First-principles data

hybrid DFT (HSE06) predicts that the (10-110) surface of TlNdTe2 (space group R-3m) (outermost layer Te, subsurface TlNd, from the bulk band edges) (remark: 4f levels left out) has an electron affinity of 3.4 eV. r2SCAN+U gives the (110) surface of In2V2O7 (space group Cm) (ending in O over V, from the bulk band edges) an electron affinity of 4.5 eV. r2SCAN+rVV10 predicts that the (010) surface of Sn2WO5 (space group P21/c) (ending in O over Sn, from the bulk band edges) has an electron affinity of 4.0 eV. hybrid DFT (HSE06) predicts that the (121) surface of Y2ZnS4 (space group Pnma) (outermost layer S, subsurface 2 S, from the bulk band edges) has an electron affinity of 3.4 eV.